DFT results

Ru4GaGe3 [R3] was studied in PBEsol, where its N(E) within ~0.2 eV of E_F equals 0.538 states/eV per atom.

SiH2Br2 [C2/c] was studied in r2SCAN, where its calculated electronic band gap equals 5.42 eV.

InGaS3 [P6_1] ([0001] axis strained uniaxially by -4.5%) was studied in WC, where its m_e* equals 0.23 m0.

Within PET-OMAD-S (machine-learned potential), In4SnSe8 [R3m] is found to have a c44 of 8.71 GPa, a Poisson's ratio (Voigt–Reuss–Hill average) of 0.396, an aggregate compressional wave velocity V_P of 3.095 km s⁻¹, a polycrystalline transverse sound velocity of 1.282 km s⁻¹ and a θ_D from elastic constants of 144.4 K.

MnFe3 [Fm-3m] was studied in PBEsol, where its a equals 5.558 angstrom, its ρ_calc equals 8.605 g/cm^3 and its nearest-neighbor distance averaged over all atoms equals 2.407 angstrom.

Within PBEsol+SOC, YAu2Al2 [I4/mmm] is found to have a N(E) within ~0.2 eV of E_F of 0.541 states/eV per atom.

When KCN (cubic, Fm-3m) at ambient pressure is measured, the refractive index is 1.41 (at 589 nm). Within DD-PBE0, KCN [Cc] (at 1.5 GPa) is found to have an E_onset (α = 10 μm⁻¹) of 10.38 eV, a reflectivity R(λ = 589 nm) of 3.304 %, an index of refraction at 589 nm of 1.444, a 589 nm extinction coefficient of 0.000, an index of refraction at 193 nm of 1.518 and a 193 nm extinction coefficient of 0.000.

Within revM06, SrHOF [P63mc] (+4.5% shear strain between [1-100] and [11-20]) is found to have a calculated smallest direct gap of 8.209 eV.

In experiments on YN (Fm-3m), the density is 5.9 g/cm³ (cubic, theoretical (fully dense) density) and a = 4.877 Å (NaCl type, 296 K). Within r2SCAN, rock-salt YN is found to have a ρ_calc of 5.823 g/cm^3, a nearest-neighbor distance averaged over all atoms of 2.448 angstrom, an a of 4.896 angstrom and an average of the 6 shortest interatomic distances from the N site of 2.448 angstrom.

Within LDA, TiAu3 [Pmmn] is found to have a reflectivity R(λ = 589 nm) of 45.73 %, an index of refraction at 589 nm of 3.373, a 589 nm extinction coefficient of 2.396, an index of refraction at 193 nm of 1.150 and a 193 nm extinction coefficient of 1.914.

Within MS2, InB3N4 [Amm2] is found to have a calculated smallest direct gap of 0.899 eV.

PbSnTe2 [Amm2] was studied in r²SCAN+rVV10, where its ρ_calc equals 7.393 g/cm^3, its nearest-neighbor distance averaged over all atoms equals 2.959 angstrom, its a equals 4.604 angstrom, its unit-cell edge length b equals 4.526 angstrom, its c-axis length equals 12.53 angstrom and its d_avg (Te site to first-shell neighbours) equals 3.138 angstrom.